HSE06-D3(BJ)//r2SCAN+rVV10 run on amorphous SiO2 with an areal OH density of 4.1 groups/nm², reaction O-Si(nPr)Cl2* + H2O → O-Si(nPr)Cl(OH)* + HCl (co-reactant's ligand exchange; following O-H* + Si(nPr)Cl3 → O-Si(nPr)Cl2* + HCl; the grafted Si is bonded to one O of the surface), A = 1.45 nm² per surface cell (remark: not checked against measurements; one patch of a glass that a learned potential made) finished: adsorption energy before reaction (negative if bound) = -0.53 eV, reaction energy (from the separated reactants to the separated products) = -0.10 eV, reaction energy (from the separated reactants to the adsorbed products, before desorption) = -0.35 eV, desorption energy of the gaseous product = 0.24 eV
optB88-vdW//rev-vdW-DF2 run on splitting of surface-bound HCO into surface-bound CH and one oxygen adatom on the (001) face of beta-Mo2N terminated by molybdenum and nitrogen (remark: not checked against measurements) finished: reaction energy (each species adsorbed separately) = -0.98 eV
ωB97M-V//ωB97X-D3(BJ) run on gas-phase dissociation BiPh2⁺ → BiPh + Ph⁺ (remark: not checked against measurements) finished: dissociation energy at 0 K = 3.61 eV
vdW-DF2 run on HF adsorbed on the W(110)(2×1)-O surface with O in threefold hollows at 1/2 ML, molecularly adsorbed at 0.88 per nm² (remark: not checked against measurements) finished: adsorption energy (negative if bound) = -0.31 eV
LC-ωPBE-D3(BJ)/SMD//B3LYP-D4 with no outer waters run on the aqueous equilibrium [Au(H2O)2]⁺ + S2O3²⁻ ⇌ [Au(S2O3)(H2O)]⁻ + H2O, ligand, in any protonation state: thiosulfate (remark: the same calculation in ωB97M-V/SMD missed its lab check; the method's mean absolute error on like measurements is 8.8 log units) finished: log10 of the binding constant at 25 °C = 26.1
PBE0-D3(BJ) on r2SCAN+rVV10 geometries run on amorphous Al2SiO5, reaction Si-O + H2O → Si-OH + H-O of one molecule with one Si-O bond, at one 1.61 Å bond picked as typical, with the attacked Si bonded to 4 O, and the leaving O to 2 Si at an angle of 144° to the bond (remark: a learned potential made the glass) finished: theoretical gap of the cell at Γ (before the molecule comes) = 6.62 eV, theoretical gap of the cell at Γ (with the molecule beside it, before it reacts) = 6.49 eV, theoretical gap of the cell at Γ (in the product) = 6.60 eV
ωB97M-V//r2SCAN+rVV10 run on amorphous Si3N4 with 4.3 NH2 and 4.3 NH per nm², reaction PhCOOH → C7H5O2* + H* (by O-H scission, opening one of the surface's Si-N bonds; PhCOOH = benzoic acid), 1.16 nm² cell (remark: r2SCAN+rVV10 missed its lab check on barriers; its edge-sharing tetrahedra may be unusually reactive; one patch of a glass that a learned potential made; the saddle covers only part of the step; the slab has a lower form) finished: activation barrier (from the adsorbed state) = 0.42 eV, transition-state energy (relative to the separated reactants) = -0.72 eV
r2SCAN on r2SCAN+rVV10 geometries run on Si36N22C28H54 model of a-SiCN:H at 39 at% H, reaction Si-C + H2 → Si-H + H-C of one molecule with one Si-C bond, one typical bond, r(Si–C) = 1.89 Å, CN(attacked Si) = 1 N + 3 C, CN(leaving C) = 4 Si, θ at C = 89°, 104°, 132° relative to the bond (remark: the same calculation in r2SCAN+rVV10 missed its lab check on reaction energies; the glass is a bond-switching model) finished: reaction energy (from the free gas and the empty glass, negative if favourable) = 1.85 eV
r2SCAN meta-GGA run on amorphous 1:1:2 indium-gallium-zinc oxide, O atom (bonded to 1 In, 1 Ga and 2 Zn; to 1 In and 3 Zn without the defect; 3.96 Å from the defect) at an O vacancy (charge +2; the missing O was bonded to 2 Ga and 1 Zn; nearest metals Ga at 1.7 Å, Zn at 1.9 Å, Ga at 1.9 Å, Zn at 3.3 Å and In at 3.3 Å) (remark: such values missed their lab check; a learned potential made the glass; the structure isn't a minimum in HSE06; includes a lasting rearrangement of the glass) finished: quadrupole coupling C_Q of ¹⁷O = 1.84 MHz, field-gradient asymmetry η = 0.45
HSE06 on r2SCAN geometries run on amorphous 2:2:1 indium-gallium-zinc oxide, In atom (bonded to 5 O at 2.03 to 2.29 Å), pristine, quenched model 5 (remark: such values missed their lab check, which had only other elements; a learned potential made the glass) finished: quadrupole coupling C_Q of ¹¹⁵In = -284 MHz
ωB97X-D3(BJ) run on gas-phase reaction WF6 + SiH3OH → W(OSiH3)F5 + HF, second reactant: a molecular model of a lone silanol, in its smallest model; surface modeled: silica finished: W-O distance (new bond in the first product) = 1.82 Å, W-O Mayer bond order (new bond in the first product) = 1.25, Hirshfeld charge on the W in the first product = 0.96 e, H-F distance (new bond in the second product) = 0.93 Å, H-F Mayer bond order (new bond in the second product) = 0.97
one-shot HSE06 on r2SCAN+rVV10 orbitals and geometries run on a free-standing (101) film of 4 cation layers cut from anatase (I41/amd) TiO2, 2×1 cell, with 1 H2O taken up on each face per 39 Å² cell (remark: not checked against measurements; these methods wrongly put other TiO2 phases below rutile) finished: energy relative to the bulk rutile (P42/mnm) phase and free H2O at 0 K = -6.5 meV per cation, energy of the crystal that it was cut from relative to the bulk rutile (P42/mnm) phase = -90.5 meV per cation
a collision-limit estimate on ωB97M-V//PBE0-D3(BJ) run on gas-phase reaction SiH3(NHMe) → SiH3 + NHMe (remark: not checked against measurements) finished: log10 of an upper bound on the high-pressure rate constant in s⁻¹ (200 °C) = -26.2, log10 of an upper bound on the high-pressure rate constant in s⁻¹ (300 °C) = -18.5, log10 of an upper bound on the high-pressure rate constant in s⁻¹ (400 °C) = -13.1
r2SCAN ΔSCF on r2SCAN+rVV10 geometries run on bixbyite-phase In2O3(111) after hydroxylation, with 3.4 OH/nm² in bridging positions, surface O atom (bonded to H and 3 In; donating an H bond to S; 0.9 Å below the adsorbate-free surface's top heavy atom) beside reacted EtSH (split into C2H5S (on In) and H (on O)), θ = 0.56 nm⁻² (remark: its lab check passed, but had no case like this; other products may be lower) finished: core-level O 1s binding energy (from the vacuum level of the adsorbate-free surface, calibrated to one measured line) = 535.86 eV, core-level O 1s binding-energy shift (relative to the substrate's own line) = 1.99 eV, initial-state part of the O 1s shift (relative to the substrate's own line) = 1.23 eV, final-state (screening) part of the O 1s shift (relative to the substrate's own line) = 0.76 eV
r2SCAN+rVV10 run on amorphous hydrogenated silicon carbide (a-SiC:H) containing 42 at.% hydrogen (Si40C44H60 model), one CO molecule, guest in the most stable position of one cell, its centre 2.3 Å from the nearest atom of the empty glass, nearest guest–host pair C–H at 2.46 Å (remark: not checked against measurements; the glass is a bond-switching model; for the intact gas, which may also react with the glass) finished: solution energy (from the free gas, negative if bound) = -0.09 eV, zero-point correction to the solution energy = 0.04 eV
PBEsol on rescaled r2SCAN geometries run on NiAl (nickel monoaluminide) (Pm-3m, no. 221), free-standing (110) nanofilm (thickness 1.82 nm), 9 layers of atoms, upper face decorated with ordered fluorine adatoms at an areal density of 8.6 nm⁻² (remark: not checked against measurements) finished: adsorption energy per F atom (against ½ F2, negative if bound, without zero-point energy) = -3.70 eV